First-principles data

Pt2NiSn in I4/mmm, #139
functional: r²SCAN
magnitude of the Ni spin magnetic moment with spin-orbit coupling: 0.45 Bohr magnetons